Formula	System	Theory	Remark	Result
amorphous ZrSiO4	reaction Si-O + NH3 → Si-NH2 + H-O of one molecule with one Si-O bond, at one 1.68 Å bond picked as typical, with the attacked Si bonded to 4 O, and the leaving O to 2 Si and 1 Zr at angles of 87° and 123° to the bond	PBE0-D3(BJ) on r²SCAN+rVV10 geometries	the same calculation in r2SCAN+rVV10 missed its lab check on reaction energies; a learned potential made the glass; other bonds change too; the search is unsure in glasses with a metal	product-state energy with the free molecule plus empty glass as the zero of energy (negative = more stable) 0.98 eV
CH<sub>2</sub>N* → CH<sub>2</sub>* + N* on the Al-terminated D0₂₃ ZrAl<sub>3</sub>(110) surface	-	rev-vdW-DF2	not checked against measurements	reaction energy for separately adsorbed reactants and products -0.58 eV
α-cristobalite SiO<sub>2</sub>(101) slab with 4.9 single Si–OH groups per square nanometer of surface	reaction O-Pd(acac)* + HCOOH → O-Pd(O2CH)* + Hacac (co-reactant's ligand exchange; following O-H* + Pd(acac)2 → O-Pd(acac)* + Hacac; the grafted Pd is bonded to one O and one OH of the surface), slab area 1.63 nm² per cell	HSE06-D3(BJ)//r²SCAN+rVV10 with a ωB97M-V cluster correction	not checked against measurements; other bonds change too	overall reaction energy ΔE (isolated reactants → isolated products) 1.07 eV; ΔE<sub>des</sub> (gaseous product) 0.59 eV
the reaction CHCCHCHCHO* + O* → CHCCHCHCO* + OH* on Pt(111)	-	optB88-vdW//rev-vdW-DF2	not checked against measurements	reaction energy for separately adsorbed reactants and products -0.66 eV